SrNiRuGe2 (space group No. 119), (100) plane strained biaxially by -0.8% by vdW-DF-cx -> electronic density of states near the Fermi level (within about 0.2 eV) 0.380 states/eV per atom
Cu3AuSn6 (space group No. 166) by HISS -> electronic density of states near the Fermi level (within about 0.2 eV) 0.348 states/eV per atom
SrMoSe3 (space group No. 221) by DFT-LDA -> electronic density of states near the Fermi level (within about 0.2 eV) 0.742 states/eV per atom
Y3B (space group No. 166), lattice fixed to that of Y3C by DFT (PBEsol) -> electronic density of states near the Fermi level (within about 0.2 eV) 1.611 states/eV per atom, average vF 2.086 10⁵ m/s
MoFeIr2 (space group P4/mmm), -2.4% uniaxial strain along [001] by DFT (PBEsol) -> electronic density of states near the Fermi level (within about 0.2 eV) 0.788 states/eV per atom, average vF 3.977 10⁵ m/s, E(ε) − E(0) 10.67 meV/atom, longitudinal stress in uniaxial tension (+) or compression (−) -10.36 GPa
TaPd6Bi (space group No. 123) by WC -> electronic density of states near the Fermi level (within about 0.2 eV) 0.655 states/eV per atom
Fe4CoAl5 (space group No. 123) by r2SCAN meta-GGA -> electronic density of states near the Fermi level (within about 0.2 eV) 0.736 states/eV per atom, spin polarisation near the Fermi level -75.05 %, maximum site-projected spin moment 0.920 Bohr magnetons
NaAuTe2 (space group No. 12), (001) plane strained biaxially by +1% by DFT (PBEsol) -> electronic density of states near the Fermi level (within about 0.2 eV) 0.187 states/eV per atom, average vF 8.177 10⁵ m/s, E(ε) − E(0) 0.993 meV/atom, mean in-plane stress σ∥ (positive = tensile) 0.545 GPa
A15 Zr3Au, (111) plane strained biaxially by +3% by rev-vdW-DF2 -> electronic density of states near the Fermi level (within about 0.2 eV) 1.077 states/eV per atom
Pt7Pd (space group Fm-3m), at 6 GPa by DFT (PBEsol) -> electronic density of states near the Fermi level (within about 0.2 eV) 1.764 states/eV per atom
CaWF6 (space group No. 225) by DFT-LDA -> electronic density of states near the Fermi level (within about 0.2 eV) 1.813 states/eV per atom
CaRuFeP2 (space group I-4m2) by DFT-LDA -> electronic density of states near the Fermi level (within about 0.2 eV) 0.357 states/eV per atom